According to r²SCAN+rVV10, Mg/W(110) (single adatom) has a d_min(adatom–W) at the lowest-energy adsorption site of 2.77 Å, a height above the topmost atom of the clean surface at the most stable adsorption site of 2.23 Å, a net atomic charge from Bader analysis at the most stable site of 1.17 e and a Hirshfeld spin moment (absolute value) of the adsorbed atom at its global-minimum adsorption site of 0.00 μB.
At the DFT-r2SCAN level, a free-standing 1.86 nm diameter [2-1-10] nanowire of WC [P-6m2] (76 atoms per repeat, as W38C38, 300 K, current along the wire, by projection on atomic spheres) (remark: magnetic here, unlike the bulk, perhaps spuriously) shows a proportion of the total ballistic conductance G_bal on atoms with reduced coordination of 65.0 %.
At the DFT-r2SCAN level, interstitial H near the Si(001)/Al2O3 interface (0.0 Å into the amorphous Al2O3 from interface 2, the lower (001) face of Si against Al2O3, bonded to 1 Si at charge +1, bonded to 1 Si at charge -1, Fermi level at the VBM of Si, against H2 molecules) (remark: one site in one model; not checked against measurements) shows a defect formation energy in charge state +1 of 0.50 eV and a defect formation energy in charge state -1 of 0.47 eV.
At the DFT-r2SCAN level, decohesion at a (111) layer of gold atoms substituting for rhodium in Rh [Fm-3m] (gold sheet concentration 4.0/nm², equivalent to 1 in every 4 primitive planar cells, neutral supercell, split at an interlayer distance of 2.19 Å) (remark: this method missed its lab check; r2SCAN probably overstates the clean faces' magnetism) shows a change in relaxed work of separation per Au atom (bulk-to-surface segregation energy, negative if embrittling) of -1.09 eV and a relative shift of the relaxed separation work from the pure-crystal value of -15.4 %.